Task: estimate the r2SCAN result for Ba1 Pt1 Si3 (space group I4mm, tetragonal).
Answer: density of states within about 0.2 eV of the Fermi level 0.328 states/eV per atom, Drude plasma energy (mean over directions) 4.663 eV, Drude plasma energy (in the basal plane) 5.045 eV, Drude plasma energy (along c) 3.787 eV, resistivity times mean free path, ρλ (mean over directions) 16.71 10⁻¹⁶ Ω m² and resistivity times mean free path, ρλ (in the basal plane) 14.73 10⁻¹⁶ Ω m²

As measured, CdS (P63mc) has a band gap of 2.4 eV (295 K).
Q: What does r2SCAN give for rock-salt CdS (space group Fm-3m)?
A: The calculated band gap is 0.75 eV.

Q: What does HSE06 give for Co1 N2 S2 Si2 (space group C2/m, monoclinic) (at 2 GPa)?
A: The calculated band gap is 2.23 eV.

Q: What does MACE-MPA-0 (machine-learned potential) give for Sr2SeH2 (space group I4/mmm)?
A: The elastic constant C44 is 14.66 GPa, the Poisson's ratio (Hill average) is 0.225, the longitudinal speed of sound in a polycrystal is 3.927 km/s, the transverse speed of sound in a polycrystal is 2.338 km/s and the elastic Debye temperature is 283.1 K.

Task: estimate the GW (G0W0 from r2SCAN) result for ordered Mg₀.₅Hg₀.₅S (space group R-3m, rhombohedral) (at 6 GPa).
Answer: calculated band gap 2.46 eV

Q: What does PBEsol give for InB3N4 (space group P-43m)?
A: The shear modulus (Hill average) is 151.0 GPa, the Young's modulus (Hill average) is 383.5 GPa, the elastic constant C11 is 456.5 GPa, the elastic constant C12 is 188.0 GPa and the elastic constant C44 is 163.3 GPa.

Task: estimate the PBEsol result for Co4 Ga3 Ge1 (space group P4/mmm, tetragonal) (uniaxially strained by -0.5% along [110]) (remark: without LO-TO splitting).
Answer: highest zone-center phonon frequency 246 cm⁻¹

Task: estimate the r2SCAN+D3(BJ) result for Al1 Br1 I2 (space group P-1, triclinic).
Answer: volume 39.4 Å³ per atom

Q: What does HSE06 give for Cd2Zn3O5 (space group Cm) (+2.4% uniaxial strain along [100])?
A: The longest distance from Zn to its first shell of neighbours is 2.006 Å and the mean transverse strain is -0.843 %.

Task: estimate the vdW-DF-cx result for TaSi5C6 (space group P3m1) (remark: doubtful: it includes the strain energy of another functional's geometry).
Answer: formation energy -0.14 eV per atom

Task: estimate the vdW-DF2 result for Mg1 Na2 Si1 Te4 (space group I-42m, tetragonal).
Answer: hole mass (harmonic mean over directions) 0.781 m_e

Q: What does HSE06 give for Nb6V4CrFe (space group C2/m)?
A: The calculated band gap is 0.00 eV.